Simulation summary

chalcopyrite AgGaS₂, (110) surface plane, thickness t = 8.2 Å
functional: PBEsol
remark: doubtful: it includes the strain energy of another functional's geometry
surface formation energy: 0.4 J m-2

PtNiGeSi (space group Pmn21), (100) surface, 3.5 Å film
functional: PBE
remark: doubtful: it includes the strain energy of another functional's geometry
surface formation energy: 1.0 J m-2

HgCd2S2Se (space group P3m1), (11-20) surface, 6.3 Å film
functional: MACE-MPA-0 (machine-learned potential)
surface formation energy: 0.3 J m-2

MnP-type PtGe (space group Pnma), (001) surface plane, thickness t = 6.2 Å
functional: PBE
surface formation energy: 1.0 J m-2

Al1 As2 Ga2 Sb1 (space group P3m1), (11-20) surface plane, thickness t = 4.1 Å
functional: PET-MAD-S 1.6 (machine-learned potential)
surface formation energy: 0.5 J m-2

orthorhombic LiO₂, (001) surface plane, thickness t = 5.3 Å
functional: PBEsol
remark: doubtful: it includes the strain energy of another functional's geometry
surface formation energy: 0.3 J m-2

B20 RuGe (space group P213), (001) surface, 9.7 Å film
functional: LAK
remark: doubtful: it includes the strain energy of another functional's geometry
surface formation energy: 1.5 J m-2

CaF2-type NiSi₂, (111) surface plane, thickness t = 12.6 Å
functional: WC
remark: doubtful: it includes the strain energy of another functional's geometry
surface formation energy: 1.2 J m-2